* alpha-quartz GeO2 (space group P3121), Pt migration by the interstitial mechanism, path: the lowest for long-range travel along one line, charge +2: r2SCAN meta-GGA (remark: a rival form or path lies close; not checked against measurements) activation volume for migration (positive when the barrier increases with pressure) 10.7 Å3, ∂Em/∂ε_biax in the (001) plane, tensile strain positive -49 meV/%, lower limit over orientations of the slope of hopping barrier versus tensile strain, uniaxial loading along [100] -28 meV/%, maximum strain derivative of the migration barrier over orientations, uniaxial stress along [100] (tensile strain positive) 7 meV/%